Computed values

Co4Ge4TiZr3 (Pm), +2.4% uniaxial strain along [100] by DFT (r2SCAN) → longest center-to-vertex distance in the Zr coordination polyhedron 3.456 Å, average strain perpendicular to the loading direction -0.598 %
SeTeZr (C2/m), -1.6% uniaxial strain along [010] by r2SCAN+D3(BJ) → longest center-to-vertex distance in the Zr coordination polyhedron 2.912 Å, average strain perpendicular to the loading direction 0.301 %